DFT results

Cl substituting for Al at the metastable form of the coincidence interface of NiAl(110) with N-terminated wurtzite AlN(000-1), most stable site, one solute atom per 0.93 nm², matched at 8:11 surface cells, rotated by 12.4°, AlN strained by 3.7% and -2.7% by r²SCAN (remark: an idealized interface, with no sites tried inside the AlN; the clean interface may be only metastable) -> shortest Cl-Ni distance from the solute 2.26 Å, shortest Cl-Al distance from the solute 2.75 Å, shortest Cl-N distance from the solute 3.01 Å, Bader charge of the Cl solute -0.67 e, Voronoi volume of the Cl solute 17.0 Å3
Cl_Ni at the NiAl(110)/α-quartz SiO₂(0001) coincidence interface with O-terminated SiO₂, lowest-energy site, one solute atom per 1.74 nm², 15:8 surface unit cell match, twist angle 30°, SiO₂ strain 2.9% and 0.8% by r²SCAN (remark: an idealized interface, with no sites tried inside the SiO2; the partner has distorted) -> shortest Cl-Ni distance from the solute 2.25 Å, shortest Cl-Al distance from the solute 2.39 Å, shortest Cl-O distance from the solute 2.86 Å, Bader charge of the Cl solute -0.78 e, Voronoi volume of the Cl solute 19.2 Å3
Cl substituting for Ni at the coincidence interface of NiAl(110) with two sheets of graphene, most stable site, one solute atom per 1.04 nm², matched at 9:20 surface cells, rotated by 30°, graphene strained by 0.8% and -1.2% by r²SCAN+rVV10 (remark: an idealized interface, with no sites tried inside the graphene) -> shortest Cl-Ni distance from the solute 2.27 Å, shortest Cl-Al distance from the solute 2.43 Å, shortest Cl-C distance from the solute 2.99 Å, Bader charge of the Cl solute -0.87 e, Voronoi volume of the Cl solute 20.2 Å3